First-principles data

* W_5/β-Si$_3$N$_4$(10$\bar{1}$0) with surface NH$_2$ and NH densities of 4.5 and 4.5 nm⁻², respectively: r2SCAN+rVV10 (remark: this method missed its lab check; reactions weren't searched for, so a lower one may exist) energy of the surface-bond-breaking configuration relative to the lowest-energy intact configuration -1.60 eV
* 2-atom Mo cluster on α-cristobalite SiO$_2$(101) with 4.9 Cl per 100 Å²: r2SCAN+rVV10 (remark: this method missed its lab check; reactions weren't searched for, so a lower one may exist) energy of the surface-bond-breaking configuration relative to the lowest-energy intact configuration -3.39 eV
* Au_4 on unpassivated Si(100) p(2×2) (buckled-dimer reconstruction): r2SCAN+rVV10 (remark: this method missed its lab check; reactions weren't searched for, so a lower one may exist) energy of the surface-bond-breaking configuration relative to the lowest-energy intact configuration -0.49 eV
* cluster of 4 Ti atoms on a MoS$_2$ monolayer: r2SCAN+rVV10 (remark: this method missed its lab check; reactions weren't searched for, so a lower one may exist) energy of the surface-bond-breaking configuration relative to the lowest-energy intact configuration -4.01 eV
* W_2 on bare β-Mo$_2$N-type tetragonal W$_2$N(001): PBEsol (remark: the surface is metastable, as it has a lower form; the same calculation in r2SCAN+rVV10 missed its lab check; reactions weren't searched for, so a lower one may exist) energy of the surface-bond-breaking configuration relative to the lowest-energy intact configuration -2.66 eV
* 2-atom Ta cluster on TiN(111) capped by 1 ML O occupying the N sites of the following layer: r2SCAN+rVV10 (remark: an idealized termination; this method missed its lab check; reactions weren't searched for, so a lower one may exist) energy of the surface-bond-breaking configuration relative to the lowest-energy intact configuration -3.55 eV
* W3 cluster adsorbed on the bare (100) surface of distorted cubic TaN: PBEsol (remark: a soft, vacancy-free slab, unlike the real crystal; the same calculation in r2SCAN+rVV10 missed its lab check; reactions weren't searched for, so a lower one may exist) energy of the surface-bond-breaking configuration relative to the lowest-energy intact configuration -0.63 eV
* cluster of 4 Mo atoms on a MoSe$_2$ monolayer: r2SCAN+rVV10 (remark: this method missed its lab check; reactions weren't searched for, so a lower one may exist) energy of the surface-bond-breaking configuration relative to the lowest-energy intact configuration -3.49 eV